Computed values

r2SCAN+rVV10 gives Nb2SeO6 (space group P21) a theoretical minimum direct band gap of 1.14 eV. r2SCAN+U gives Li2CrVO4 (space group I-4m2) a theoretical minimum direct band gap of 1.01 eV. r2SCAN+rVV10 gives LaHfO6As (space group P21/c, no. 14) a theoretical minimum direct band gap of 4.71 eV. HSE06 gives TiBa2O4 (space group I4/mmm, no. 139) a theoretical minimum direct band gap of 3.47 eV and a bandgap calculated with spin–orbit coupling (SOC) of 3.28 eV. HSE06 predicts that ReLiO4 (space group F-43m, no. 216) has a theoretical minimum direct band gap of 6.03 eV. r2SCAN gives CaPd2O6Se (space group P21/m, no. 11) a theoretical minimum direct band gap of 0.70 eV. r2SCAN gives MoTiZn2N4 (space group R3m, no. 160) a theoretical minimum direct band gap of 0.81 eV. HSE06 gives chalcopyrite NaPN2 (space group I-42d) a theoretical minimum direct band gap of 6.32 eV.